HSE06-D3(BJ)//r2SCAN+rVV10 gives the etch step (*Si)2(*SiF)Si• + SF6(g) → (*Si)2(*SiF)SiF + SF5(g) (the dangling bond taking F from SF6) on Si(100)-(2×1), with one F on each dimer atom (1.18 nm² cell) (remark: not checked against measurements) an E_ads before reaction (negative = bound) of -0.24 eV and an E_rxn, isolated reactants to isolated products of -1.23 eV.
rev-vdW-DF2//r2SCAN+rVV10 gives the reaction O-WCl4* + AlMe3 → O-WMeCl3* + AlMe2Cl (ligand swap with a co-reactant; following O-H* + WCl5 → O-WCl4* + HCl; the grafted W is bonded to one O and one OH of the surface) on α-cristobalite SiO2(101) with single silanols (one OH per surface Si) at 4.9 per nm² (surface supercell of 1.63 nm²) (remark: not checked against measurements) an E_ads before reaction (negative = bound) of -0.90 eV, an energy of reaction between isolated reactants and isolated products of -0.57 eV, an overall reaction energy at the best site found, separated reactants to separated products of -0.61 eV, a ΔE_rxn from the separated reactants to the adsorbed products, prior to desorption of -1.70 eV and a desorption energy of the gaseous product of 1.13 eV.